According to HSE12s, AgMgBaGe2 [I-4m2] has a density of states N(E) averaged over approximately E_F ± 0.4 eV of 0.240 states/eV per atom.
According to DFT (r2SCAN), a neutral Zr monovacancy in Ga3Zr2Mg3 [Pmmm] (32-atom cell) has a density of states N(E) averaged over approximately E_F ± 0.4 eV of 0.337 states/eV per atom.
At the DFT (PBEsol) level, a neutral O vacancy (next to 1 Cu and 3 Ga) in CuGa4AlO8 [F-43m] (28-atom cell, from the pure elements) shows a formation enthalpy of 3.65 eV.
According to DFT (PBEsol), SrSbO2Cl [P21/m] has an effective mass of electrons of 0.88 m_e.
According to SevenNet-0 (machine-learned potential), Ba2Al2P2N [I4/mmm] has a V/N of 24.9 Å³/atom.
At the DFT (r2SCAN) level, Ba substituting for Y in perovskite YGaO3 [Pnma] (1 in 8) shows a total spin moment per cell of 1 μ_B and a maximum atom-resolved spin moment of 0.227 μ_B.
According to r2SCAN+SOC, Lu substituting for Mo in α-MoB2 [P6/mmm] (12.5% Lu) has a density of states N(E) averaged over approximately E_F ± 0.4 eV of 0.422 states/eV per atom.
According to PET-MAD-S 1.6 (machine-learned potential), Bi4SnSc5 [I4/m] has a C44 of 6.15 GPa and a Voigt-Reuss-Hill Poisson ratio ν_VRH of 0.365.
According to r2SCAN+rVV10, α-Pd3Nb has a density of states N(E) averaged over approximately E_F ± 0.4 eV of 0.468 states/eV per atom.
According to HSEsol, NiRh7 [Fm-3m] has a density of states N(E) averaged over approximately E_F ± 0.4 eV of 0.743 states/eV per atom, a spin polarisation of the electronic states near the Fermi level of -11.07 % and a maximum atom-resolved spin moment of 1.337 μ_B.
According to DFT (r2SCAN), a neutral C monovacancy in CrRbC2O6 [R-3] (40-atom cell) has an average displacement of first-nearest-neighbor atoms away from the defect site of 0.298 Å and a largest displacement magnitude among host-lattice atoms of 0.355 Å.
At the hybrid DFT (HSE06) level, SnMgF6 [R-3] shows a lattice parameter a of 5.432 Å and a unit cell dimension c of 13.69 Å. In the lab, SnMgF6 (R-3) shows a = 5.31, c = 13.58 Å (LiSbF6 type).